Simulation summary

Within SG4, the (0001) face of Ca2RuZn6 (P-3m1) (d_slab = 5.8 Å) is found to have a density of states within about 0.2 eV of the Fermi level of 0.594 states/eV per atom.
The (101) surface of CaCo2Sn2 (I4/mmm) (7.8 Å film) was studied in BEEF-vdW, where its density of states within about 0.2 eV of the Fermi level equals 0.725 states/eV per atom.
Within LDA, Y4SnC2Bi (P-6m2) is found to have a density of states within about 0.2 eV of the Fermi level of 0.367 states/eV per atom.
The (11-20) surface of YSc2S3 (P-3m1) (5.6 Å film) was studied in HSE06, where its density of states within about 0.2 eV of the Fermi level equals 0.399 states/eV per atom.
Pd4Au3 (Immm) was studied in r2SCAN+D3(BJ)-ATM, where its density of states within about 0.2 eV of the Fermi level equals 1.041 states/eV per atom.
Within HSE06, TiNiAl2 (Cmcm) is found to have a density of states within about 0.2 eV of the Fermi level of 0.380 states/eV per atom.
The (10-11) face of Ni2AuSn4 (R-3m) (d_slab = 10.9 Å) was studied in SG4, where its density of states within about 0.2 eV of the Fermi level equals 0.381 states/eV per atom.
The (010) face of Zr2Pt2Ga (C2/c) (d_slab = 5.6 Å) was studied in HSE12, where its density of states within about 0.2 eV of the Fermi level equals 0.466 states/eV per atom.
The (001) face of MnNi5Zn6 (Immm) (d_slab = 5.6 Å) was studied in PBEsol, where its density of states within about 0.2 eV of the Fermi level equals 0.525 states/eV per atom, its spin polarisation near the Fermi level equals -24.03 % and its largest spin moment on one atom equals 3.248 μB.
CuTiGe (I4/mmm) was studied in HSE12, where its density of states within about 0.2 eV of the Fermi level equals 0.222 states/eV per atom.
The (110) face of Rb2TaF2Br4 (C2/m) (d_slab = 17.8 Å) was studied in PBEsol, where its density of states within about 0.2 eV of the Fermi level equals 0.485 states/eV per atom.
Within PBEsol+D3(BJ), the (11-20) face of Cu4Al3 (R3m) (d_slab = 6.8 Å) is found to have a density of states within about 0.2 eV of the Fermi level of 0.318 states/eV per atom.
Ti3TaW4 (Cmm2) was studied in OFR2, where its density of states within about 0.2 eV of the Fermi level equals 1.192 states/eV per atom.
Within r2SCAN+SOC, the (110) face of Hf2AgCu (P4mm) (d_slab = 7.0 Å) is found to have a density of states within about 0.2 eV of the Fermi level of 0.730 states/eV per atom.
Within r2SCAN, the (010) face of TiW3 (Immm) (d_slab = 6.6 Å) is found to have a density of states within about 0.2 eV of the Fermi level of 1.059 states/eV per atom.
Pt3Au (P4/mmm) was studied in HSE06, where its density of states within about 0.2 eV of the Fermi level equals 0.869 states/eV per atom.
The (11-20) face of CaNiSi2 (P63/mmc) (d_slab = 3.8 Å) was studied in r2SCAN, where its density of states within about 0.2 eV of the Fermi level equals 0.710 states/eV per atom.
Within HSE06, SrPdRuGe2 (I-4m2) is found to have a density of states within about 0.2 eV of the Fermi level of 0.230 states/eV per atom.
Within HSE12s, Mo3N2 (R-3m) is found to have a density of states within about 0.2 eV of the Fermi level of 0.429 states/eV per atom.
Ti3Pt5 (P4/mmm) was studied in PBEsol, where its density of states within about 0.2 eV of the Fermi level equals 0.511 states/eV per atom.
Within r2SCAN, the (110) surface of RuCoCu2 (P4/mmm) (7.1 Å film) is found to have a density of states within about 0.2 eV of the Fermi level of 0.631 states/eV per atom, a spin polarisation near the Fermi level of -50.81 % and a largest spin moment on one atom of 2.079 μB.
The (11-20) face of Ru3CuAl2 (P-3m1) (d_slab = 8.4 Å) was studied in WC, where its density of states within about 0.2 eV of the Fermi level equals 1.087 states/eV per atom.
Within rev-vdW-DF2, the (110) surface of Pd2AgSn (Fm-3m) (6.8 Å film) is found to have a density of states within about 0.2 eV of the Fermi level of 0.487 states/eV per atom.
Within r2SCAN, the (001) surface of PuSb (Fm-3m) (6.1 Å film) is found to have a density of states within about 0.2 eV of the Fermi level of 0.276 states/eV per atom, a spin polarisation near the Fermi level of 91.77 % and a largest spin moment on one atom of 5.087 μB.
Within BEEF-vdW, the (010) face of TaRu3Co2Al4 (Amm2) (d_slab = 8.4 Å) is found to have a density of states within about 0.2 eV of the Fermi level of 0.611 states/eV per atom, a spin polarisation near the Fermi level of -0.73 % and a largest spin moment on one atom of 0.452 μB.
The (110) face of Ti5Ru4Zn (P4/mmm) (d_slab = 8.6 Å) was studied in r2SCAN+rVV10, where its density of states within about 0.2 eV of the Fermi level equals 0.739 states/eV per atom.
The (11-20) surface of Ba4Zn2In (R-3m) (8.6 Å film) was studied in HSE06, where its density of states within about 0.2 eV of the Fermi level equals 0.710 states/eV per atom.
The (110) face of Mg3AuZn2 (P4/mmm) (d_slab = 4.7 Å) was studied in r2SCAN (remark: doubtful), where its density of states within about 0.2 eV of the Fermi level equals 0.380 states/eV per atom.
The (101) surface of WPt5Zn4 (P4/mmm) (11.0 Å film) was studied in PBEsol, where its density of states within about 0.2 eV of the Fermi level equals 0.426 states/eV per atom.
Within PBEsol, the (10-11) face of Nb3N2 (R-3c) (d_slab = 4.3 Å) is found to have a density of states within about 0.2 eV of the Fermi level of 0.423 states/eV per atom.
The (110) surface of RhCoZnAl (F-43m) (8.2 Å film) was studied in LDA, where its density of states within about 0.2 eV of the Fermi level equals 1.039 states/eV per atom and its largest spin moment on one atom equals 0.917 μB.
The (110) face of V2Mo (I4/mmm) (d_slab = 12.8 Å) was studied in r2SCAN+SOC, where its density of states within about 0.2 eV of the Fermi level equals 1.118 states/eV per atom.